First-principles data

gas-phase reaction MoOI2 → MoI2 + O / PBE0-D3(BJ) (remark: not checked against measurements) / Δ_rH(298 K): 618.9 kJ mol⁻¹ / molar reaction entropy at 298 K, 1 bar: 139 J/(mol K)
the gas-phase reaction Ti(OEt)4 → Ti(OH)(OEt)3 + C2H4 / r²SCAN-D4//PBE0-D3(BJ) (remark: not checked against measurements) / ΔH_rxn at 298 K: 69.0 kJ mol⁻¹
gas-phase reaction Ta(NEt2)5 + HF → TaF(NEt2)4 + HNEt2 / ωB97M-V//PBE0-D3(BJ) (remark: not checked against measurements) / ΔH_rxn at 298 K: -122.6 kJ mol⁻¹ / Gibbs free energy change of the reaction at 298 K and 1 bar: -143 kJ mol⁻¹ / Gibbs free energy change of the reaction at 500 K and 1 bar: -156 kJ mol⁻¹ / Gibbs free energy change of the reaction at 700 K and 1 bar: -168 kJ mol⁻¹
the gas-phase reaction SnEt2 → SnHEt + C2H4 / ωB97M-V//PBE0-D3(BJ) (remark: not checked against measurements) / ΔH_rxn at 298 K: 107.2 kJ mol⁻¹ / Gibbs free energy change of the reaction at 298 K and 1 bar: 62 kJ mol⁻¹ / Gibbs free energy change of the reaction at 500 K and 1 bar: 29 kJ mol⁻¹ / Gibbs free energy change of the reaction at 700 K and 1 bar: -4 kJ mol⁻¹
the gas-phase reaction Si(CH3)3(OCH3) + cyclo[OSiH2OSiH2OSiH2] → Si(CH3)3(OSiH2OSiH2OSiH2OCH3), second reactant: a molecular model of a siloxane ring of three Si; surface modeled: silica / PW6B95-D3(BJ)//ωB97X-D3(BJ) (remark: not checked against measurements) / Δ_rH(298 K): -44.5 kJ mol⁻¹
the gas-phase reaction GaMe2(tBu) → GaHMe2 + Me2C=CH2 / r²SCAN-D4//PBE0-D3(BJ) (remark: not checked against measurements) / ΔH_rxn at 298 K: 82.7 kJ mol⁻¹
gas-phase reaction TiI4 + NH3 → TiI3(NH2) + HI / ωB97M-V//PBE0-D3(BJ) (remark: not checked against measurements) / ΔH_rxn at 298 K: 43.1 kJ mol⁻¹ / Gibbs free energy change of the reaction at 298 K and 1 bar: 32 kJ mol⁻¹ / Gibbs free energy change of the reaction at 500 K and 1 bar: 23 kJ mol⁻¹ / Gibbs free energy change of the reaction at 700 K and 1 bar: 13 kJ mol⁻¹
the gas-phase reaction Cl2 → 2 Cl / optB88-vdW//PBE0-D3(BJ) (remark: not checked against measurements) / Δ_rH(298 K): 254.9 kJ mol⁻¹
gas-phase reaction Pt(MeCp)Me3 + H2 → PtHMe3 + MeCpH / ωB97M-V//PBE0-D3(BJ) (remark: not checked against measurements; a species has a lower, rearranged form) / ΔH_rxn at 298 K: 169.9 kJ mol⁻¹ / Gibbs free energy change of the reaction at 298 K and 1 bar: 147 kJ mol⁻¹ / Gibbs free energy change of the reaction at 500 K and 1 bar: 132 kJ mol⁻¹ / Gibbs free energy change of the reaction at 700 K and 1 bar: 118 kJ mol⁻¹
gas-phase abstraction Ir(MeCp)(chd) + CH3 → Ir(cyclo[CH2CHCHCHCHCH])(MeCp) + CH4, chd: 1,3-cyclohexadiene / PBE0-D3(BJ)//ωB97X-D3(BJ) (remark: the same calculation in ωB97M-V missed its lab check on transition metals' reaction enthalpies) / Δ_rH(298 K): -65.4 kJ mol⁻¹
the gas-phase ligand exchange SiCl(CH3)3 + Al(CH3)3 → Si(CH3)4 + Al(CH3)2Cl / ωB97M-V//ωB97X-D3(BJ) (remark: not checked against measurements) / Δ_rH(298 K): -59.6 kJ mol⁻¹ / reaction Gibbs free energy (T = 100 °C, p = 1 bar): -55.7 kJ mol⁻¹ / reaction Gibbs free energy (T = 200 °C, p = 1 bar): -54.9 kJ mol⁻¹ / reaction Gibbs free energy (T = 300 °C, p = 1 bar): -54.2 kJ mol⁻¹ / reaction Gibbs free energy (T = 400 °C, p = 1 bar): -53.5 kJ mol⁻¹
gas-phase reaction HfF4 → HfF3 + F / RPBE//PBE0-D3(BJ) (remark: not checked against measurements) / Δ_rH(298 K): 642.9 kJ mol⁻¹
gas-phase reaction PdCp(allyl) + H2O → Pd(allyl)(OH) + CpH / r²SCAN-D4//PBE0-D3(BJ) (remark: not checked against measurements) / ΔH_rxn at 298 K: 122.1 kJ mol⁻¹
the gas-phase reaction Sn(OiPr)4 + H2S → Sn(OiPr)3(SH) + iPrOH / ωB97M-V//PBE0-D3(BJ) (remark: not checked against measurements) / ΔH_rxn at 298 K: -26.7 kJ mol⁻¹ / Gibbs free energy change of the reaction at 298 K and 1 bar: -43 kJ mol⁻¹ / Gibbs free energy change of the reaction at 500 K and 1 bar: -56 kJ mol⁻¹ / Gibbs free energy change of the reaction at 700 K and 1 bar: -69 kJ mol⁻¹
the gas-phase reaction TaEt5 → TaHEt4 + C2H4 / r²SCAN-D4//PBE0-D3(BJ) (remark: not checked against measurements) / ΔH_rxn at 298 K: 108.4 kJ mol⁻¹
the gas-phase reaction TaO(NMe2)3 → Ta(O)H(NMe2)2 + MeN=CH2 / r²SCAN-D4//PBE0-D3(BJ) (remark: not checked against measurements) / ΔH_rxn at 298 K: 191.6 kJ mol⁻¹
gas-phase reaction RuF4 → RuF3 + F / CCSD(T)//PBE0-D3(BJ) (remark: not checked against measurements) / Δ_rH(298 K): 338.4 kJ mol⁻¹
gas-phase reaction EtCpH → EtCp + H, EtCpH: 1-ethylcyclopentadiene / PBE0-D3(BJ) (remark: not checked against measurements) / Δ_rH(298 K): 323.5 kJ mol⁻¹ / molar reaction entropy at 298 K, 1 bar: 121 J/(mol K)
gas-phase reaction Ba(Me-amd)2 + H2O → Ba(OH)(Me-amd) + HMe-amd, Me-amd: N,N'-dimethylacetamidinato / r²SCAN-D4//PBE0-D3(BJ) (remark: not checked against measurements) / ΔH_rxn at 298 K: 7.3 kJ mol⁻¹
gas-phase reaction SiCl3OC(CH3)(CHC(CH3)(O)) → CH3CCC(CH3)O + SiCl3OH / r²SCAN+rVV10//PBE0-D3(BJ) (remark: not checked against measurements) / Δ_rH(298 K): 160.8 kJ mol⁻¹
bimolecular gas-phase abstraction step H + IrH(CO)4 → Ir(CO)4 + H2 / r²SCAN-D4//ωB97X-D3(BJ) (remark: the same calculation in ωB97M-V missed its lab check on transition metals' reaction enthalpies; strong spin-orbit coupling is left out) / Δ_rH(298 K): -135.7 kJ mol⁻¹
gas-phase reaction Hf(CH3)2Cp2 + Si(OH)2(OSiH3)2 → Hf(OSi(OH)(OSiH3)2)(CH3)Cp2 + CH4, second reactant: a molecular model of a geminal silanol; surface modeled: silica / PBE0-D3(BJ)//ωB97X-D3(BJ) (remark: not checked against measurements) / Δ_rH(298 K): -203.3 kJ mol⁻¹
gas-phase reaction Al(EtCp)(CH3)2 → AlH(CH3)2 + cyclo[C(CHCH3)CHCHCHCH] / r²SCAN-D4//PBE0-D3(BJ) (remark: the same calculation in ωB97M-V missed its lab check) / Δ_rH(298 K): 179.4 kJ mol⁻¹
gas-phase reaction RhF5 → RhF4 + F / ωB97M(2)//PBE0-D3(BJ) (remark: not checked against measurements) / Δ_rH(298 K): 151.1 kJ mol⁻¹